{"formula": "rhombohedral BaSrNF", "sg": "R3m, no. 160", "xc": "GLLB-SC", "remark": "doubtful", "hole effective mass (harmonic mean over directions) [mₑ]": 4.014}
{"formula": "rock-salt yttrium mononitride", "case": "(001) facet, 9.7 Å film", "xc": "BLYP", "electron affinity (EA) [eV]": 2.22}
{"formula": "GaTeCl", "case": "silicon dopant on a gallium site (SiGa) in a sheet, 1 in 12", "xc": "r2SCAN+D3(BJ)-ATM", "remark": "doubtful: it includes the strain energy of another functional's geometry", "substitution energy E_sub [eV]": 1.88}
{"formula": "Hf2Nb4C5", "sg": "C2", "case": "V substituting for Nb (site 1 of 2), 1 in 12", "xc": "rev-vdW-DF2", "theoretical ε(lowest unoccupied) − ε(highest occupied) [eV]": 0.000}
{"formula": "hexagonal sodium antimonide", "case": "(0001) facet, 14.2 Å film", "expt.": "Na3Sb (hexagonal, P63/mmc): band gap 1.1 eV (n-type photocathode)", "xc": "revTPSS", "theoretical direct band gap [eV]": 0.744}
{"formula": "PtAu5", "sg": "C2/m", "case": "(100) surface, 21.2 Å film", "xc": "LDA (VWN)", "electronic DOS in a window of about ±0.2 eV centered on the Fermi energy [states/eV per atom]": 0.382}
{"formula": "orthorhombic MgGaAlO4", "sg": "Imma, no. 74", "case": "neutral aluminum antisite on the magnesium site (AlMg), 28-atom cell", "xc": "DFT (PBEsol)", "average displacement of first-nearest-neighbor atoms away from the defect site [angstrom]": -0.126, "largest displacement of a host atom [angstrom]": 0.140}
{"formula": "tetragonal Mo2CuAl5", "sg": "P4/mmm, no. 123", "case": "mercury dopant on an aluminum site (HgAl) (next to 6 Al, 2 Cu and 4 Mo), 10% Hg", "xc": "DFT-LDA", "remark": "doubtful", "electronic DOS in a window of about ±0.4 eV centered on the Fermi energy [states/eV per atom]": 0.303}
{"formula": "rhombohedral SrLi4CTe", "sg": "R3m, no. 160", "case": "(11-20) facet, 4.3 Å film", "xc": "DFT-LDA", "remark": "doubtful: the cells may differ in a second way, such as a distortion that only some of them made, so their differences needn't come from the stated change", "surface energy σ [J/m2]": 0.49}
{"formula": "SiSn", "sg": "P3m1", "case": "Pb substituting for Sn (next to 4 Sn), 1 in 12", "xc": "DFT (PBE)", "substitution energy E_sub [eV]": 0.50}
{"formula": "rhombohedral GST124", "sg": "R-3m, no. 166", "case": "(10-11) facet, 3.8 Å film", "xc": "r2SCAN meta-GGA", "E_vac − E_F [eV]": 4.98}
{"formula": "monoclinic Hg2ZnSSe2", "sg": "Cm, no. 8", "case": "(010) facet, 6.3 Å film", "xc": "DFT (PBE)", "electron affinity (EA) [eV]": 4.53}